Q: What does r2SCAN+rVV10 give for a C atom (in C7H9O3Ru; bonded to 3 H and C) of the adsorbed product of the step O-Ru(EtCp)* + O3 → O-Ru(EtCpO3)* (earlier: Ru(EtCp)(dmpd) binds at O-H and loses dmpd as Hdmpd; dmpd = 2,4-dimethylpentadienyl) on α-cristobalite SiO2(101) with 4.9 Q³ silanols/nm² (coverage 0.61 × 10¹⁴ cm⁻²) (remark: the product may have lower forms)?
A: The d_C-H is 1.09 Å, the d(C–C) is 1.52 Å and the height h above the top non-H atom of the adsorbate-free slab is 1.5 Å.

Task: estimate the r2SCAN+rVV10 result for a C atom (in a molecule with no bond to the surface; bonded to H, N and C; one of 2 alike) of intact adsorbed pyrrole on Cu(111) (clean surface) (coverage 1.14 × 10¹⁴ cm⁻²).
Answer: d_C-H 1.08 Å, d_C-N 1.37 Å, d(C–C) 1.38 Å and height h above the top non-H atom of the adsorbate-free slab 2.7 Å